CuRbTe (P4/nmm, No. 129) by r²SCAN+rVV10 -> crystallographic density Dx 5.34 g/cc, decomposition energy (negative if stable) 96 meV atom⁻¹, atomisation energy per atom 3.07 eV/atom
Ta26W3Bi (P4/mmm) by PBEsol -> net magnetic moment μ 0.0 μ_B/atom
INbO9TiV2 (P4/n, No. 85) by r²SCAN+rVV10 -> net magnetic moment μ 0.0 μ_B/atom
RaRh2P4 (I4/mmm) by r²SCAN -> crystallographic density Dx 6.81 g/cc, decomposition energy (negative if stable) 72 meV atom⁻¹, atomisation energy per atom 4.51 eV/atom, density of states at the Fermi level 0.45 per eV per atom